Computed values

Crystal	Space group	Method	Hole effective mass (harmonic mean over directions) [m_0]
YSc5N6	#123	r²SCAN	0.349